Crystal; Space group; Theory; Result
La₂RuZn₁₆; R3m, no. 160; r2SCAN; "main component Vzz of the EFG tensor at Ru 3.38 ×10²¹ V/m²; η of the EFG at Ru 0.00; Ru NQCC (absolute value) 37.6 MHz; highest-frequency Ru NQR line 11.3 MHz"
La₂Zn₄GeSi₃; P4̄m2, no. 115; r2SCAN; "elastic constant C11 117 GPa; elastic constant C12 63.2 GPa; elastic constant C13 63.3 GPa; elastic constant C33 145 GPa; elastic constant C44 58.6 GPa; elastic constant C66 38.1 GPa"
FeSb₂O₃Br₂; P1̄, no. 2; r²SCAN+U+rVV10; net magnetic moment μ 0.00 μB per atom
Zr₅NbN₆; C2/m, no. 12; r2SCAN; enthalpy of formation -1.81 eV per atom
La₈InAl₇O₂₄; Pm3̄m, no. 221; r2SCAN; "B/G 1.57; compressional wave velocity 7.54 km s⁻¹; transverse speed of sound 4.42 km s⁻¹; average acoustic velocity 4.90 km s⁻¹; Debye temperature TD 651 K; minimum lattice thermal conductivity 1.8 W m⁻¹ K⁻¹"
Gd5Sn3; P63/mcm; r2SCAN; "main component Vzz of the EFG tensor at Sn 9.08 ×10²¹ V/m²; η of the EFG at Sn 0.18"
KCu2Mg2V3O12; C2/c; r2SCAN; enthalpy of formation -2.31 eV per atom
PdGeIrO₆; P3̄1c, no. 163; r2SCAN; "plasma frequency 1.56 eV; Fermi velocity vF (rms) 1.82 ×10⁵ m/s; resistivity–mean free path product (ρλ) 40.5 ×10⁻¹⁶ Ω m²; lowest plasma frequency ωp 1.46 eV; Drude plasma energy (maximum over directions) 1.75 eV; ρ0λ along the best axis 33.4 ×10⁻¹⁶ Ω m²"
Sc2FeRh5B2; P4/mbm; r2SCAN; "mean Sc Bader volume 9.7 Å^3; mean Fe Bader volume 11.1 Å^3; mean Rh Bader volume 17.1 Å^3; mean B Bader volume 7.5 Å^3"
MgNi2P; Cmcm; r2SCAN; N(EF) 0.49 per eV per atom
EuCo₂As₂; I4/mmm, no. 139; r2SCAN; "Fermi-level DOS projected onto Eu 5d orbitals (per eV per Eu atom) 0.32; Fermi-level DOS projected onto Eu 4f orbitals (per eV per Eu atom) 0.59; Fermi-level DOS projected onto Co 3d orbitals (per eV per Co atom) 0.56; Fermi-level DOS projected onto As 4s orbitals (per eV per As atom) 0.030; Fermi-level DOS projected onto As 4p orbitals (per eV per As atom) 0.18"
IrPdSb4; P21/c; r2SCAN; "shortest Ir–Sb bond length 2.63 angstrom; shortest Pd–Sb bond length 2.68 angstrom"
LaCo4Ga6; P-6m2; r²SCAN + SOC; "magnetocrystalline anisotropy energy per unit volume 0.16 MJ/m³; anisotropy energy E_ani 0.054 meV per magnetic atom"
La2GaSbO7; Imma; r2SCAN; Eg (r2SCAN, no SOC) 2.96 eV
NaTlPdF₆; P4₂nm, no. 102; r2SCAN; mean atomic volume 14.7 A^3/atom
La6MgSn; P4/mmm; r2SCAN; "d ln M/d ln V 9.73; bulk modulus (K) 34.5 GPa"